r2SCAN with the coupling to phonons run on orthorhombic Zr₄SiC₂ (#63) finished: Sommerfeld coefficient γ in r2SCAN, with any correction for spin-orbit coupling = 10.83 mJ/(mol K²)
r2SCAN with the coupling to phonons run on rhombohedral Y₂Mg₃Zn₃ (#160) finished: Sommerfeld coefficient γ in r2SCAN, with any correction for spin-orbit coupling = 8.61 mJ/(mol K²)
Eliashberg theory (on r2SCAN's linear response, with PBEsol's spin-orbit correction) run on Ba3BiBr2 (Immm) finished: Sommerfeld coefficient γ in r2SCAN, with any correction for spin-orbit coupling = 7.24 mJ/(mol K²), superconducting temperature by anisotropic Eliashberg theory in r2SCAN, with any correction for spin-orbit coupling = 0.0 K, electron-phonon coupling λ in r2SCAN, with any correction for spin-orbit coupling = 0.26, superconducting temperature by isotropic Eliashberg theory in r2SCAN, with any correction for spin-orbit coupling = 0.0 K, product of λ and the phonons' mean square energy = 21.6 meV², logarithmic mean energy of the phonons that couple in r2SCAN, with any correction for spin-orbit coupling = 8.2 meV
r2SCAN with the coupling to phonons run on SrLaGa3 (Cmcm) finished: Sommerfeld coefficient γ in r2SCAN, with any correction for spin-orbit coupling = 9.41 mJ/(mol K²)
r2SCAN with the coupling to phonons run on hexagonal KSc₃Se₄ (#194) finished: Sommerfeld coefficient γ in r2SCAN, with any correction for spin-orbit coupling = 14.87 mJ/(mol K²)
Eliashberg theory (on r2SCAN's linear response, with PBEsol's spin-orbit correction) run on La2SnO (P4/nmm) finished: Sommerfeld coefficient γ in r2SCAN, with any correction for spin-orbit coupling = 3.46 mJ/(mol K²), superconducting temperature by anisotropic Eliashberg theory in r2SCAN, with any correction for spin-orbit coupling = 0.3 K, electron-phonon coupling λ in r2SCAN, with any correction for spin-orbit coupling = 0.34, superconducting temperature by isotropic Eliashberg theory in r2SCAN, with any correction for spin-orbit coupling = 0.0 K, product of λ and the phonons' mean square energy = 159 meV², logarithmic mean energy of the phonons that couple in r2SCAN, with any correction for spin-orbit coupling = 15.2 meV
Eliashberg theory (on r2SCAN's linear response, with PBEsol's spin-orbit correction) run on Hf4ZrC4 (I4/m) finished: Sommerfeld coefficient γ in r2SCAN, with any correction for spin-orbit coupling = 5.47 mJ/(mol K²), superconducting temperature by anisotropic Eliashberg theory in r2SCAN, with any correction for spin-orbit coupling = 0.0 K, electron-phonon coupling λ = 0.27, superconducting temperature by isotropic Eliashberg theory = 0.0 K, product of λ and the phonons' mean square energy in r2SCAN, with any correction for spin-orbit coupling = 637 meV², logarithmic mean energy of the phonons that couple in r2SCAN, with any correction for spin-orbit coupling = 34.4 meV
r2SCAN with the coupling to phonons run on spinel CuRh₂S₄ (#227) finished: Sommerfeld coefficient γ in r2SCAN, with any correction for spin-orbit coupling = 19.78 mJ/(mol K²)